Computed values

| compound | case | functional | remark | result |
|---|---|---|---|---|
| a-In–Ga–Zn–O with cation ratio In:Ga:Zn = 2:1:3 | O atom (bonded to 1 In and 2 Zn; 3.08 Å from the defect) at an O vacancy with one H 3.7 Å away (charge +1; as H on metal; the missing O was bonded to 3 In and 2 Zn; the metals nearest to the vacant site are Zn at 2.2 Å, In at 2.2 Å, In at 2.3 Å, In at 2.5 Å and Zn at 2.5 Å) | HSE06 on r2SCAN geometries | such values missed their lab check; a learned potential made the glass | ¹⁷O quadrupole coupling constant (C_Q) 3.39 MHz |
| amorphous Ga-Zn oxide (Ga:Zn = 5:1) | O atom (bonded to 3 Ga; 2.72 Å from the defect) at interstitial H (charge +1; as a hydroxyl; nearest metals Ga at 2.3 Å, Ga at 2.4 Å, Ga at 2.7 Å, Ga at 2.9 Å and Ga at 3.1 Å) | LAK on r2SCAN geometries | such values missed their lab check; a learned potential made the glass | ¹⁷O quadrupole coupling constant (C_Q) 4.35 MHz |
| amorphous Ga-Zn oxide (Ga:Zn = 1:5) | O atom (bonded to 4 Zn; 3.20 Å from the defect) at interstitial H (charge -1; as a hydroxyl; nearest metals Zn at 2.5 Å, Zn at 2.5 Å, Zn at 2.8 Å, Zn at 2.9 Å and Ga at 3.0 Å) | LAK on r2SCAN geometries | such values missed their lab check; a learned potential made the glass; metals trap two of the electrons, and in HSE06 such forms are almost never as stable as charge +1; includes a lasting rearrangement of the glass | ¹⁷O quadrupole coupling constant (C_Q) -1.73 MHz |
| a-In–Ga–Zn–O with cation ratio In:Ga:Zn = 1:1:2 | O atom (bonded to 1 Ga and 3 Zn; 3.55 Å from the defect) at an O vacancy holding one H (charge -1; as H on metal; the missing O was bonded to 1 Ga and 2 Zn; nearest metals Zn at 1.6 Å, Ga at 1.7 Å, Zn at 2.1 Å, Zn at 3.2 Å and Ga at 3.3 Å) | LAK on r2SCAN geometries | such values missed their lab check; a learned potential made the glass; it may ionize in a larger cell; metals trap two of the electrons, and in HSE06 such forms are almost never as stable as charge +1 | ¹⁷O quadrupole coupling constant (C_Q) 1.85 MHz |
| a-In–Ga–Zn–O with cation ratio In:Ga:Zn = 2:3:1 | O atom (bonded to 1 In and 2 Ga; 2.68 Å from the defect) at an O vacancy with one H 3.0 Å away (charge -1; as H on metal; the missing O was bonded to 2 Ga and 1 Zn; the metals nearest to the vacant site are Zn at 1.8 Å, In at 2.0 Å, In at 2.5 Å, Ga at 3.3 Å and Ga at 3.5 Å) | r2SCAN | such values missed their lab check; a learned potential made the glass; metals trap two of the electrons, and in HSE06 such forms are almost never as stable as charge +1; includes a lasting rearrangement of the glass | ¹⁷O quadrupole coupling constant (C_Q) 5.26 MHz; electric field gradient asymmetry parameter 0.74 |
| amorphous Ga-Zn oxide (Ga:Zn = 1:1) | O atom (bonded to 2 Ga and 2 Zn; to 2 Ga and 1 Zn without the defect; 3.05 Å from the defect) at an O vacancy holding one H (charge +1; as H on metal; the missing O was bonded to 2 Ga and 1 Zn; nearest metals Ga at 1.6 Å, Ga at 2.0 Å, Zn at 2.5 Å, Zn at 3.1 Å and Zn at 3.3 Å) | LAK on r2SCAN geometries | such values missed their lab check; a learned potential made the glass | ¹⁷O quadrupole coupling constant (C_Q) 3.05 MHz |
| a-GaZnO (Ga:Zn = 2:1) | O atom (bonded to 3 Ga; 3.12 Å from the defect) at an O vacancy holding two H (charge 0; as two H on metals; the missing O was bonded to 2 Ga and 2 Zn; nearest metals Ga at 2.2 Å, Ga at 2.4 Å, Zn at 2.5 Å, Zn at 2.6 Å and Ga at 3.6 Å) | HSE06 on r2SCAN geometries | such values missed their lab check; a learned potential made the glass | ¹⁷O quadrupole coupling constant (C_Q) 6.46 MHz |
| amorphous Ga2O3 | O atom (bonded to 3 Ga at 1.83 to 1.96 Å), defect-free quenched configuration #7 | HSE06 on r2SCAN geometries | such values missed their lab check; a learned potential made the glass | ¹⁷O quadrupole coupling constant (C_Q) 6.24 MHz |
| a-In–Ga–Zn–O with cation ratio In:Ga:Zn = 3:2:1 | O atom (bonded to 2 In, 1 Ga and 1 Zn; 2.77 Å from the defect) at an O vacancy with one H 2.0 Å away (charge -1; as H on metal; the missing O was bonded to 3 In and 1 Ga; the metals nearest to the vacant site are Ga at 1.8 Å, In at 1.8 Å, In at 2.2 Å, In at 2.4 Å and Ga at 3.8 Å) | LAK on r2SCAN geometries | such values missed their lab check; a learned potential made the glass; it may ionize in a larger cell; metals trap two of the electrons, and in HSE06 such forms are almost never as stable as charge +1 | ¹⁷O quadrupole coupling constant (C_Q) -2.38 MHz |
| amorphous In-Ga oxide (In:Ga = 1:2) | O atom (bonded to 1 In and 2 Ga; 3.80 Å from the defect) at an O vacancy (charge 0; the missing O was bonded to 1 In and 2 Ga; nearest metals Ga at 1.5 Å, In at 1.5 Å, Ga at 2.5 Å, Ga at 3.3 Å and In at 3.4 Å) | LAK on r2SCAN geometries | such values missed their lab check; a learned potential made the glass | ¹⁷O quadrupole coupling constant (C_Q) 6.05 MHz |
| a-In–Ga–Zn–O with cation ratio In:Ga:Zn = 4:1:1 | O atom (bonded to 3 In and 1 Ga; 3.84 Å from the defect) at an O vacancy holding one H (charge -1; as H on metal; the missing O was bonded to 4 In; nearest metals In at 1.6 Å, In at 2.0 Å, In at 2.3 Å, In at 2.7 Å and In at 3.8 Å) | LAK on r2SCAN geometries | such values missed their lab check; a learned potential made the glass; it may ionize in a larger cell; metals trap two of the electrons, and in HSE06 such forms are almost never as stable as charge +1 | ¹⁷O quadrupole coupling constant (C_Q) -2.25 MHz |
| a-InZnO (In:Zn = 1:1) | O atom (bonded to 1 In and 2 Zn; 2.84 Å from the defect) at interstitial H (charge -1; as H on metal; nearest metals Zn at 1.6 Å, In at 2.0 Å, Zn at 2.4 Å, Zn at 2.7 Å and Zn at 3.1 Å) | r2SCAN | such values missed their lab check; a learned potential made the glass; usually not the lowest form at this charge; includes a lasting rearrangement of the glass | ¹⁷O quadrupole coupling constant (C_Q) 3.63 MHz; electric field gradient asymmetry parameter 0.85 |
| a-InGaO (In:Ga = 3:1) | O atom (bonded to 3 In at 2.01 to 2.20 Å), defect-free quenched configuration #5 | r2SCAN | such values missed their lab check; a learned potential made the glass | ¹⁷O quadrupole coupling constant (C_Q) 4.72 MHz; electric field gradient asymmetry parameter 0.81 |
| a-InGaO (In:Ga = 1:5) | O atom (bonded to 3 Ga; 2.81 Å from the defect) at an O vacancy holding one H (charge -1; as H on metal; the missing O was bonded to 4 Ga; nearest metals Ga at 1.4 Å, Ga at 1.8 Å, Ga at 2.3 Å, Ga at 2.5 Å and Ga at 3.3 Å) | HSE06 on r2SCAN geometries | such values missed their lab check; a learned potential made the glass; it may ionize in a larger cell; metals trap two of the electrons, and in HSE06 such forms are almost never as stable as charge +1; the sign means little, as η is near 1 | ¹⁷O quadrupole coupling constant (C_Q) 4.57 MHz |
| amorphous In-Zn oxide (In:Zn = 1:3) | O atom (bonded to 2 In and 2 Zn; 3.14 Å from the defect) at an O vacancy (charge 0; the missing O was bonded to 2 In and 2 Zn; nearest metals Zn at 1.8 Å, In at 2.2 Å, In at 2.2 Å, Zn at 2.4 Å and Zn at 3.1 Å) | r2SCAN | such values missed their lab check; a learned potential made the glass; it may ionize in a larger cell | ¹⁷O quadrupole coupling constant (C_Q) 3.73 MHz; electric field gradient asymmetry parameter 0.83 |
| a-In–Ga–Zn–O with cation ratio In:Ga:Zn = 5:1:6 | O atom (bonded to 1 In and 3 Zn at 1.98 to 2.19 Å), defect-free quenched configuration #6 | r2SCAN | such values missed their lab check; a learned potential made the glass | ¹⁷O quadrupole coupling constant (C_Q) 2.78 MHz; electric field gradient asymmetry parameter 0.76 |
| amorphous In-Ga-Zn oxide (In:Ga:Zn = 2:1:1) | O atom (bonded to 2 In, 1 Ga and 1 Zn; 2.54 Å from the defect) at an O vacancy (charge 0; the missing O was bonded to 1 In and 2 Ga; nearest metals In at 1.6 Å, Ga at 1.7 Å, Ga at 2.2 Å, Zn at 3.4 Å and Zn at 3.5 Å) | HSE06 on r2SCAN geometries | such values missed their lab check; a learned potential made the glass | ¹⁷O quadrupole coupling constant (C_Q) 2.49 MHz |
| a-In–Ga–Zn–O with cation ratio In:Ga:Zn = 3:1:2 | O atom (bonded to 3 In and 1 Zn; 3.62 Å from the defect) at interstitial H (charge -1; as a hydroxyl; nearest metals Ga at 2.3 Å, In at 2.6 Å, In at 2.8 Å, In at 2.8 Å and Ga at 3.0 Å) | r2SCAN | such values missed their lab check; a learned potential made the glass; it may ionize in a larger cell; metals trap two of the electrons, and in HSE06 such forms are almost never as stable as charge +1; the sign means little, as η is near 1 | ¹⁷O quadrupole coupling constant (C_Q) -1.19 MHz; electric field gradient asymmetry parameter 0.96 |
| amorphous Ga-Zn oxide (Ga:Zn = 1:2) | O atom (bonded to 2 Ga and 1 Zn; 2.82 Å from the defect) at an O vacancy holding one H (charge -1; as H on metal; the missing O was bonded to 3 Ga; nearest metals Ga at 1.5 Å, Ga at 1.9 Å, Ga at 2.0 Å, Zn at 2.5 Å and Zn at 3.4 Å) | r2SCAN | such values missed their lab check; a learned potential made the glass; it may ionize in a larger cell; metals trap two of the electrons, and in HSE06 such forms are almost never as stable as charge +1; the sign means little, as η is near 1 | ¹⁷O quadrupole coupling constant (C_Q) 5.31 MHz; electric field gradient asymmetry parameter 0.95 |
| amorphous In-Ga oxide (In:Ga = 1:1) | O atom (bonded to 1 In and 2 Ga at 1.84 to 2.18 Å), defect-free, quenched sample 5 | HSE06 on r2SCAN geometries | such values missed their lab check; a learned potential made the glass | ¹⁷O quadrupole coupling constant (C_Q) 5.39 MHz |
| amorphous InGaZnO4 (cooled at 3 K/ps) | O atom (bonded to 3 In; 3.23 Å from the defect) at interstitial H (charge +1; as a hydroxyl; nearest metals Ga at 2.4 Å, Zn at 2.5 Å, In at 2.6 Å, In at 3.1 Å and Zn at 3.1 Å) | LAK on r2SCAN geometries | such values missed their lab check; a learned potential made the glass | ¹⁷O quadrupole coupling constant (C_Q) 4.29 MHz |
| a-In–Ga–Zn–O with cation ratio In:Ga:Zn = 3:1:1 | O atom (bonded to 3 In; to 4 In without the defect; 1.58 Å from the defect) at interstitial H (charge -1; as a hydroxyl; nearest metals In at 2.3 Å, Zn at 2.3 Å, Zn at 2.6 Å, In at 2.7 Å and In at 2.8 Å) | r2SCAN | such values missed their lab check; a learned potential made the glass; it may ionize in a larger cell; metals trap two of the electrons, and in HSE06 such forms are almost never as stable as charge +1 | ¹⁷O quadrupole coupling constant (C_Q) 2.87 MHz; electric field gradient asymmetry parameter 0.60 |
| a-InZnO (In:Zn = 1:5) | O atom (bonded to 1 In and 3 Zn at 2.02 to 2.30 Å), defect-free quenched configuration #3 | r2SCAN | such values missed their lab check; a learned potential made the glass; the sign means little, as η is near 1 | ¹⁷O quadrupole coupling constant (C_Q) -2.43 MHz; electric field gradient asymmetry parameter 0.91 |
| a-InGaO (In:Ga = 2:1) | O atom (bonded to 3 In and 1 Ga at 2.08 to 2.25 Å), defect-free quenched configuration #3 | HSE06 on r2SCAN geometries | such values missed their lab check; a learned potential made the glass | ¹⁷O quadrupole coupling constant (C_Q) 1.71 MHz |